Simulation summary

1. SnGeSiO$_6$ (space group #3): rigid-ion Morse (force field) average volume per atom 18 Å³ per atom
2. ScAl$_2$BN$_4$ (space group #156): PBE average volume per atom 10 Å³ per atom
3. Ti2Nb3N5 (space group P-6m2), -0.8% biaxial strain in the (0001) plane: MACE-MPA-0 (machine-learned potential) average volume per atom 10 Å³ per atom
4. Co$_6$Pd (space group #12): PBEsol average volume per atom 11 Å³ per atom
5. In4P3As (space group R3m): PBEsol average volume per atom 26 Å³ per atom
6. PbSiS4 (space group I-4, tetragonal), at 3 gigapascals: PET-OMAD-S (machine-learned potential) average volume per atom 22 Å³ per atom
7. ScNbNi$_2$ (space group #6), [001] axis strained uniaxially by +1.5%: PBE average volume per atom 15 Å³ per atom
8. Ca$_3$GeS (space group #62): PBEsol average volume per atom 27 Å³ per atom
9. BiAsPI (space group #156), under an applied pressure of 2 GPa: PBEsol average volume per atom 25 Å³ per atom
10. SrZn$_2$Ge$_2$ (space group #139), under an applied pressure of 0.5 GPa: PBE average volume per atom 21 Å³ per atom
11. Ni3Sn2Bi2 (space group C2/m), +3% biaxial strain in the (001) plane: PET-OMAD-S (machine-learned potential) average volume per atom 19 Å³ per atom
12. ordered Ba$_{0.5}$Sr$_{0.5}$RuO$_3$ (space group #123), [110] axis strained uniaxially by +2%: PBE average volume per atom 13 Å³ per atom